Q: What does r2SCAN meta-GGA give for CrTaO4 (chromium tantalum oxide) (I41md, tetragonal)?
A: The density is 7.57 g/cm^3, the E_compound − E_competing phases is -17 meV atom⁻¹ and the cohesive energy of the solid is 6.64 eV per atom.